RPBE//r²SCAN+rVV10 run on 4H-SiC(0001):H (1 ML H on the top Si layer) after substitution of 12.2 H nm⁻² by Br, removal of one surface atom as CBr4(g), 0.98 nm² surface cell (remark: not checked against measurements; a rebuilt layer, which a real surface needn't reach; an upper bound; on the hexagonally stacked one of this polytype's two terraces) finished: removal energy (at the easiest site found, with any ligands taken from the surface) = 0.68 eV